Simulation summary

[PBEsol] SiGe (P3m1, no. 156), +3.6% strain along the [11-20] axis, no transverse cell relaxation: energy relative to the unstrained cell = 13.23 meV/atom, uniaxial stress, positive in tension = 5.326 GPa
[MACE-MPA-0 (machine-learned potential)] GeSSe, two-dimensional structure, biaxial strain ε∥ = +3%: energy relative to the unstrained cell = 17.13 meV/atom, mean in-plane stress, positive in tension = 2.353 N/m
[PBE] Pb6S3SeTe2 (C2/m), +1% biaxial strain in the (100) plane, other dimensions held: energy relative to the unstrained cell = 2.007 meV/atom, mean in-plane stress, positive in tension = 1.040 GPa
[PET-OMat-S (machine-learned potential)] sodium bismuth sulfide (NaBiS2) (I4_1/amd, no. 141), (001) biaxial strain, ε∥ = +3%, ε⊥ = 0: energy relative to the unstrained cell = 17.91 meV/atom, mean in-plane stress, positive in tension = 3.631 GPa